Simulation summary

scalar-relativistic r2SCAN run on C + Ti system (two neutral atoms in free space), lowest electronic state found, positive when Ti carries the partial positive charge finished: electric dipole moment at an internuclear distance of 0.8 Å = -2.43 D, electric dipole moment at an internuclear distance of 0.9 Å = 1.70 D, electric dipole moment at an internuclear distance of 1 Å = 0.88 D, electric dipole moment at an internuclear distance of 1.1 Å = 2.81 D, electric dipole moment at an internuclear distance of 1.2 Å = 4.27 D, electric dipole moment at an internuclear distance of 1.3 Å = 5.07 D
scalar-relativistic r2SCAN run on Zn + In system (two neutral atoms in free space), lowest electronic state found, positive when In carries the partial positive charge finished: electric dipole moment at an internuclear distance of 0.7 Å = -1.75 D, electric dipole moment at an internuclear distance of 0.8 Å = -0.94 D, electric dipole moment at an internuclear distance of 0.9 Å = -0.44 D, electric dipole moment at an internuclear distance of 1 Å = -0.40 D, electric dipole moment at an internuclear distance of 1.1 Å = -0.07 D, electric dipole moment at an internuclear distance of 1.2 Å = 0.07 D
ωB97M-V without VV10//ωB97X-D3(BJ) run on gaseous PMe2(iPr), name: isopropyldimethylphosphine finished: μ_tot = 1.26 D
scalar-relativistic r2SCAN run on Zn + Hg system (two neutral atoms in free space), lowest electronic state found, positive when Hg carries the partial positive charge finished: electric dipole moment at an internuclear distance of 0.35 Å = 0.42 D, electric dipole moment at an internuclear distance of 0.4 Å = -1.44 D, electric dipole moment at an internuclear distance of 0.45 Å = -3.12 D, electric dipole moment at an internuclear distance of 0.5 Å = -4.10 D, electric dipole moment at an internuclear distance of 0.6 Å = -2.96 D, electric dipole moment at an internuclear distance of 0.7 Å = -1.93 D
scalar-relativistic r2SCAN run on an isolated pair of neutral Ar and Bi atoms, lowest electronic state found, positive if the Bi end is positive finished: electric dipole moment at an internuclear distance of 3.5 Å = -0.37 D, electric dipole moment at an internuclear distance of 3.75 Å = -0.21 D
ωB97M-V without VV10//ωB97X-D3(BJ) run on gaseous GaCl3(PH3), name: trichloro(phosphine)gallium finished: μ_tot = 5.84 D
PBE0-D3(BJ) run on gaseous ZnMe(NHEt) finished: molecular dipole = 0.20 D, highest occupied molecular orbital (HOMO) energy = -5.90 eV, theoretical HOMO-LUMO energy gap = 5.57 eV, zero-point correction = 307.4 kJ mol⁻¹, absolute entropy at 298 K (standard state) = 380 J/(mol K), strongest infrared absorption peak, harmonic wavenumber = 2970 cm^-1
ωB97M-V without VV10//ωB97X-D3(BJ) run on gaseous Si(O)H(OH), name: hydrido(hydroxo)oxosilicon finished: μ_tot = 3.14 D
scalar-relativistic r2SCAN run on an isolated pair of neutral B and Hg atoms, lowest electronic state found, positive if the Hg end is positive finished: electric dipole moment at an internuclear distance of 1.1 Å = 0.42 D, electric dipole moment at an internuclear distance of 1.2 Å = 0.81 D, electric dipole moment at an internuclear distance of 1.3 Å = 1.12 D, electric dipole moment at an internuclear distance of 1.4 Å = 1.35 D, electric dipole moment at an internuclear distance of 1.5 Å = 1.52 D, electric dipole moment at an internuclear distance of 1.6 Å = 1.62 D
scalar-relativistic r2SCAN run on Mg + W system (two neutral atoms in free space), lowest electronic state found, positive when W carries the partial positive charge finished: electric dipole moment at an internuclear distance of 2 Å = 0.33 D, electric dipole moment at an internuclear distance of 2.2 Å = 0.29 D, electric dipole moment at an internuclear distance of 2.4 Å = 0.17 D, electric dipole moment at an internuclear distance of 2.6 Å = 0.02 D
scalar-relativistic r2SCAN run on Sb + Xe system (two neutral atoms in free space), lowest electronic state found, positive when Xe carries the partial positive charge finished: electric dipole moment at an internuclear distance of 3.75 Å = 0.41 D, electric dipole moment at an internuclear distance of 4 Å = 0.24 D
PBE0-D3(BJ) run on gaseous IrHCl2 finished: molecular dipole = 0.19 D, highest occupied molecular orbital (HOMO) energy = -7.57 eV, theoretical HOMO-LUMO energy gap = 2.95 eV, zero-point correction = 24.2 kJ mol⁻¹, absolute entropy at 298 K (standard state) = 320 J/(mol K), strongest infrared absorption peak, harmonic wavenumber = 426 cm^-1
ωB97M-V without VV10//ωB97X-D3(BJ) run on gaseous GaF2(OH), name: difluoro(hydroxo)gallium finished: μ_tot = 2.04 D
ωB97M-V without VV10//ωB97X-D3(BJ) run on gaseous Zr(NMe2)3, name: tris(dimethylamido)zirconium finished: μ_tot = 0.31 D
rev-vdW-DF2 run on gaseous Zr(C5Me5)(C7H15N2)(Me)2 (C7H15N2 has SMILES CCN=C[N-]C(C)(C)C), from the crystal with space group P21/c, 4 formula units per primitive cell, an ordered model of a disordered crystal finished: total dipole moment μ_tot = 2.46 D, average length of the Zr–N bonds = 2.299 angstrom, average length of the Zr–C bonds = 2.459 angstrom
scalar-relativistic r2SCAN run on Zn + Os system (two neutral atoms in free space), lowest electronic state found, positive when Os carries the partial positive charge finished: electric dipole moment at an internuclear distance of 0.35 Å = -0.78 D, electric dipole moment at an internuclear distance of 0.4 Å = 0.65 D, electric dipole moment at an internuclear distance of 0.45 Å = 1.81 D, electric dipole moment at an internuclear distance of 0.5 Å = 3.21 D, electric dipole moment at an internuclear distance of 0.6 Å = 4.52 D, electric dipole moment at an internuclear distance of 0.7 Å = 4.21 D
scalar-relativistic r2SCAN run on an isolated pair of neutral Pt and Hg atoms, lowest electronic state found, positive if the Hg end is positive finished: electric dipole moment at an internuclear distance of 1.6 Å = 0.46 D, electric dipole moment at an internuclear distance of 1.8 Å = 1.10 D, electric dipole moment at an internuclear distance of 2 Å = 1.43 D, electric dipole moment at an internuclear distance of 2.2 Å = 1.32 D, electric dipole moment at an internuclear distance of 2.4 Å = 1.14 D
scalar-relativistic r2SCAN run on Ti + Cr system (two neutral atoms in free space), lowest electronic state found, positive when Cr carries the partial positive charge finished: electric dipole moment at an internuclear distance of 0.5 Å = 1.04 D, electric dipole moment at an internuclear distance of 0.6 Å = -2.34 D, electric dipole moment at an internuclear distance of 0.7 Å = 0.84 D, electric dipole moment at an internuclear distance of 0.8 Å = -0.30 D, electric dipole moment at an internuclear distance of 0.9 Å = 0.61 D, electric dipole moment at an internuclear distance of 1 Å = 0.45 D
ωB97M-V without VV10//ωB97X-D3(BJ) run on gaseous ZrMeF3, name: trifluoro(methyl)zirconium finished: μ_tot = 1.05 D
PBE0-D3(BJ) run on gaseous RhCp(CO)(PF3) finished: molecular dipole = 2.97 D, highest occupied molecular orbital (HOMO) energy = -6.15 eV, theoretical HOMO-LUMO energy gap = 4.89 eV, zero-point correction = 272.6 kJ mol⁻¹, absolute entropy at 298 K (standard state) = 462 J/(mol K), strongest infrared absorption peak, harmonic wavenumber = 2112 cm^-1
ωB97M-V without VV10//ωB97X-D3(BJ) run on gaseous BEt, name: ethylboron finished: μ_tot = 2.91 D
ωB97M-V without VV10//ωB97X-D3(BJ) run on gaseous Mo(PF3)2, name: bis(trifluorophosphine)molybdenum (remark: a ground state's spin is unsure) finished: μ_tot = 5.96 D
ωB97M-V without VV10//ωB97X-D3(BJ) run on gaseous OsH3, name: osmium trihydride finished: μ_tot = 1.96 D
scalar-relativistic r2SCAN run on an isolated pair of neutral Zn and Mo atoms, lowest electronic state found, positive if the Mo end is positive finished: electric dipole moment at an internuclear distance of 1.3 Å = 4.26 D, electric dipole moment at an internuclear distance of 1.4 Å = 3.95 D, electric dipole moment at an internuclear distance of 1.5 Å = 2.66 D, electric dipole moment at an internuclear distance of 1.6 Å = 2.51 D, electric dipole moment at an internuclear distance of 1.8 Å = 0.38 D, electric dipole moment at an internuclear distance of 2 Å = 0.48 D
PBE0-D3(BJ) run on gaseous IrHBr2 finished: molecular dipole = 0.23 D, highest occupied molecular orbital (HOMO) energy = -7.40 eV, theoretical HOMO-LUMO energy gap = 2.80 eV, zero-point correction = 22.0 kJ mol⁻¹, absolute entropy at 298 K (standard state) = 340 J/(mol K), strongest infrared absorption peak, harmonic wavenumber = 307 cm^-1
PBE0-D3(BJ) run on gaseous ScCl3(thf), thf: tetrahydrofuran finished: molecular dipole = 7.38 D, highest occupied molecular orbital (HOMO) energy = -8.45 eV, theoretical HOMO-LUMO energy gap = 7.08 eV, zero-point correction = 322.9 kJ mol⁻¹, absolute entropy at 298 K (standard state) = 473 J/(mol K), strongest infrared absorption peak, harmonic wavenumber = 454 cm^-1
ωB97M-V without VV10//ωB97X-D3(BJ) run on gaseous AsF, name: arsenic monofluoride finished: μ_tot = 1.78 D
PBE0-D3(BJ) run on gaseous SnCl4(thf), thf: tetrahydrofuran finished: molecular dipole = 6.43 D, highest occupied molecular orbital (HOMO) energy = -8.69 eV, theoretical HOMO-LUMO energy gap = 6.04 eV, zero-point correction = 326.5 kJ mol⁻¹, absolute entropy at 298 K (standard state) = 502 J/(mol K), strongest infrared absorption peak, harmonic wavenumber = 386 cm^-1
ωB97M-V without VV10//ωB97X-D3(BJ) run on gaseous ZnCl2(NCMe), name: (acetonitrile)dichlorozinc finished: μ_tot = 9.46 D
ωB97M-V without VV10//ωB97X-D3(BJ) run on gaseous B2Cl4, name: diboron tetrachloride finished: μ_tot = 0.00 D, electronic contribution to the mean static polarizability = 12.3 Å3
PBE0-D3(BJ) run on gaseous SnMe3(NCO) finished: molecular dipole = 4.55 D, highest occupied molecular orbital (HOMO) energy = -7.69 eV, theoretical HOMO-LUMO energy gap = 7.08 eV, zero-point correction = 318.3 kJ mol⁻¹, absolute entropy at 298 K (standard state) = 456 J/(mol K), strongest infrared absorption peak, harmonic wavenumber = 2342 cm^-1
PBE0-D3(BJ) run on gaseous [GaI]2 finished: molecular dipole = 0.15 D, highest occupied molecular orbital (HOMO) energy = -6.43 eV, theoretical HOMO-LUMO energy gap = 4.47 eV, zero-point correction = 3.5 kJ mol⁻¹, absolute entropy at 298 K (standard state) = 397 J/(mol K), strongest infrared absorption peak, harmonic wavenumber = 143 cm^-1